When Sr2Fe3As4 in Ibam is calculated with r2SCAN, the theoretical E_gap is 0.00 eV.